{"compound": "Sr3EuHf4O12", "space_group": "Pm, No. 6", "method": "DFT-r2SCAN", "site moments (Eu) [μB]": 6.73}
{"compound": "V3Cr3Ge2", "space_group": "R32, No. 155", "method": "DFT-r2SCAN", "site moments (V) [μB]": -0.53, "site moments (Cr) [μB]": 0.83}
{"compound": "YNbSn", "space_group": "P4/nmm, No. 129", "method": "DFT-r2SCAN", "site moments (Y) [μB]": 0.21, "site moments (Nb) [μB]": 0.08}
{"compound": "K3UF7", "space_group": "I41/a", "method": "r²SCAN+U", "site moments (U) [μB]": 1.65}
{"compound": "GdIrH3", "space_group": "Cmcm", "method": "DFT-r2SCAN", "site moments (Gd) [μB]": 6.89}
{"compound": "Ti4FeRh5", "space_group": "P4/mmm", "method": "DFT-r2SCAN", "site moments (Fe) [μB]": 3.20}
{"compound": "Tl3TiF6", "space_group": "Immm", "method": "r²SCAN+U", "site moments (Ti) [μB]": 0.72}
{"compound": "V3MoGa2C2", "space_group": "P3m1, No. 156", "method": "DFT-r2SCAN", "site moments (Mo) [μB]": 0.05}
{"compound": "Sc2Ni3Ru", "space_group": "P63/mmc, No. 194", "method": "DFT-r2SCAN", "site moments (Ni) [μB]": 0.16, "site moments (Ru) [μB]": 0.11}
{"compound": "AgMnSe2", "space_group": "P-3m1, No. 164", "method": "DFT-r2SCAN", "site moments (Ag) [μB]": -0.04, "site moments (Mn) [μB]": 4.07, "site moments (Se) [μB]": -0.11}
{"compound": "Hg3MoTe2F6", "space_group": "C2/m, No. 12", "method": "r²SCAN+U+rVV10", "site moments (Mo) [μB]": 1.09}
{"compound": "La2NiRh3Ga4", "space_group": "P-4m2, No. 115", "method": "DFT-r2SCAN", "site moments (Ni) [μB]": 0.19}